Cd$_{3}$S$_{5}$Zn$_{2}$ (R3m), uniaxial ε_[11$\bar{2}$0] = +2%, ε$_{⊥}$ = 0 / PBE / effective mass of electrons 0.13 mₑ
Pb$_{2}$SSe (P4/nmm) / r²SCAN / effective mass of electrons 0.16 mₑ
Na$_{6}$O$_{8}$SiW (P2), (100) biaxial strain, ε = +1% / PBEsol (remark: doubtful) / effective mass of electrons 3.57 mₑ
scheelite-type hafnium germanate, (001) biaxial strain, ε = -1.5% / rev-vdW-DF2 / effective mass of electrons 0.72 mₑ
delafossite AgLuO$_{2}$ (R$\bar{3}$m) / LDA / effective mass of electrons 0.53 mₑ
CdMgO$_{8}$Zn$_{6}$ (Cm), (001) biaxial strain, ε = +0.5% / PBEsol / effective mass of electrons 0.15 mₑ
Br$_{6}$CsTiTl (P3m1) / r²SCAN / effective mass of electrons 2.05 mₑ
N$_{2}$OTi$_{2}$ (Cmc2$_{1}$) / LDA / effective mass of electrons 0.90 mₑ
CsSrBr$_{3}$ (cesium strontium bromide) (Pnma) / PBEsol / effective mass of electrons 0.34 mₑ
La$_{2}$LuO$_{6}$Y (P3m1) / PBE / effective mass of electrons 1.09 mₑ
O$_{6}$ScY$_{3}$ (R3), (10$\bar{1}$0) biaxial strain, ε = +0.5% / PBEsol / effective mass of electrons 0.65 mₑ
S$_{3}$SeW$_{2}$, two-dimensional crystal, strained +1% along both in-plane axes / PBE / effective mass of electrons 0.31 mₑ
Sb4Se5S, sheet, +1.6% uniaxial strain in its plane, at right angles to a shortest lattice vector / PBE / effective mass of electrons 0.22 mₑ
CdO$_{2}$Pb, two-dimensional crystal / rev-vdW-DF2 / effective mass of electrons 0.76 mₑ
HfO$_{5}$W (C2), (100) biaxial strain, ε = +1.2% / r²SCAN / effective mass of electrons 2.27 mₑ
Pb$_{2}$SeSnTe$_{2}$ (P$\bar{3}$m1) / PBEsol / effective mass of electrons 0.12 mₑ
MoS$_{8}$W$_{3}$ (Pmm2), (010) biaxial strain, ε = -1% / PBE+D3(BJ) (remark: doubtful) / effective mass of electrons 0.58 mₑ
Sb$_{2}$Se$_{2}$Te, two-dimensional crystal, ε$_{yy}$ = +2.25%, other strain components zero, y in-plane and ⊥ shortest lattice vector / r²SCAN+D4 / effective mass of electrons 0.12 mₑ
NaSc2LiO4 (C2/m) / WC (remark: doubtful) / effective mass of electrons 1.10 mₑ
GeMgO$_{2}$ (P4mm) / LDA / effective mass of electrons 0.54 mₑ
GeSSe, two-dimensional crystal / r²SCAN (remark: doubtful) / effective mass of electrons 0.26 mₑ
Al$_{2}$AsSb (P$\bar{4}$m2) / rVV10 / effective mass of electrons 0.12 mₑ
Mg3SSe2 (Imm2) / PBE+D3(BJ) / effective mass of electrons 0.22 mₑ
Al$_{2}$GaN$_{4}$Sc (P3m1) / PBE / effective mass of electrons 0.26 mₑ